We ran harmonic transition-state theory on rev-vdW-DF2 on the elementary step *Ni(CH2CHCH2) → *Ni(CH2CHCH) + *H on the Ni/Si-terminated (010) facet of NiSi in the cell setting with b < a < c (remark: this method missed its lab check on barriers) and found that its log10 of the forward rate constant in s⁻¹ at 200 °C is 5.8, its log10 of the forward rate constant in s⁻¹ at 300 °C is 7.0, its log10 of the forward rate constant in s⁻¹ at 400 °C is 7.9 and its log10 of the reverse rate coefficient in s⁻¹ per surface site at 300 °C, for unit coverages of the reacting species is 8.2.